crystal & space group & system & functional & remark & result \\
\hline
D019 trinickel aluminide & - & (10$\bar{1}$0) surface plane, 8.7 Å thick film & DFT (LDA) & doubtful & work function 4.8 eV \\
Mg$_{2}$Sc$_{2}$Ir$_{4}$B & I4/mmm & substitutional carbon impurity at the boron site, substituted fraction x = 1/4 & DFT-r2SCAN & - & lattice constant a 6.004 Å; lattice constant c 7.553 Å; mean distance from the doped site to its 6 nearest neighbours 2.091 Å; change in volume per atom -0.249 % \\
Hf$_{3}$Rh$_{2}$PdAl$_{3}$ & P$\bar{6}$2m & (10$\bar{1}$0) surface plane, 18.5 Å thick film & DFT-PBEsol & - & density of states within about 0.2 eV of the Fermi level 0.660 states/eV per atom \\
NbRu$_{5}$Al$_{4}$ & P4/mmm & (110) surface plane, 8.6 Å thick film & SG4 & - & work function 4.6 eV \\